At the MVS level, monoclinic NaLiMgTe2 [Cm] shows a hole effective mass mh* harmonically averaged over directions of 0.773 m0.
According to PBEsol, monoclinic PbCdSn2Se3S [Cm] (remark: doubtful: the gap is so narrow that the bands may be inverted) has a hole effective mass mh* harmonically averaged over directions of 0.177 m0.
According to PBEsol, orthorhombic Mg2MnSe3 [Imm2] (remark: not the ground state; doubtful) has a hole effective mass mh* harmonically averaged over directions of 0.436 m0.
At the r2SCAN+D3(BJ)-ATM level, monoclinic GeAsSe [C2/m] shows a hole effective mass mh* harmonically averaged over directions of 0.424 m0.
At the rev-vdW-DF2 level, a 2D form of monoclinic AsP5 [Cm] (number of layers: 2) shows a hole effective mass mh* harmonically averaged over directions of 0.291 m0.
According to LDA, rhombohedral Cs3Rb2AuBiSb [R3m] has a hole effective mass mh* harmonically averaged over directions of 0.762 m0.
According to HSE06, cubic NaPbIrH6 [F-43m] (remark: doubtful) has a hole effective mass mh* harmonically averaged over directions of 1.039 m0.
According to LDA, rhombohedral Pb3CdS2Se2 [R-3m] has a hole effective mass mh* harmonically averaged over directions of 0.307 m0.
According to WC, La2NiTiO6 [P21/c] (remark: doubtful) has a hole effective mass mh* harmonically averaged over directions of 0.961 m0.
At the HISS level, triclinic ordered PbSnS1.5Te0.5 [P-1] (remark: doubtful) shows a hole effective mass mh* harmonically averaged over directions of 0.100 m0.
At the LDA level, a 2D form of monoclinic ZrTeS4 [P2/m] (1L nanosheet) shows a hole effective mass mh* harmonically averaged over directions of 0.254 m0.
According to LDA, monoclinic RbSc5Te2Se6 [Cm] has a hole effective mass mh* harmonically averaged over directions of 0.274 m0.